At the r2SCAN+rVV10 level, sulfur-substituted Zn<sub>0.67</sub>Mg<sub>0.33</sub>O in the wurtzite structure at an anion-site concentration of 4.17% (no applied stress, one SQS realization with cell contents Zn<sub>32</sub>Mg<sub>16</sub>O<sub>46</sub>S<sub>2</sub>) shows an effective coordination number of S of 4.0 and a mean bond length of S of 2.252 Å.